| Formula | Symmetry | Case | Theory | Remark | Formation energy per atom [eV atom⁻¹] |
|---|---|---|---|---|---|
| LaCoInGaBi | P-1, No. 2 | P-1 order | BEEF-vdW | doubtful: it includes the strain energy of another functional's geometry | -0.3 |
| ScInTe2 | P-3m1, No. 164 | - | WC | - | -0.9 |